DFT results

Calculations on monoclinic BeGaF5 [C2/c] with r²SCAN+rVV10 yield a mean atomic volume of 11.7 Å^3/atom.
Calculations on rhombohedral Mg4P2Te [R-3m] with HSE06 yield a mean atomic volume of 25.7 Å^3/atom.